formula, case, theory, remark, C_Q(⁷¹Ga) [MHz], electric field gradient asymmetry parameter
amorphous InGaZnO4 (a-InGaZnO4), "Ga atom (bonded to 5 O; 3.37 Å from the defect) at an O vacancy (charge +2; the missing O was bonded to 2 In and 1 Zn; nearest metals Zn at 2.1 Å, In at 2.2 Å, In at 2.4 Å, Ga at 3.1 Å and Ga at 3.4 Å)", r2SCAN meta-GGA, "such values missed their lab check; a learned potential made the glass; the sign means little, as η is near 1", -10.3, 0.99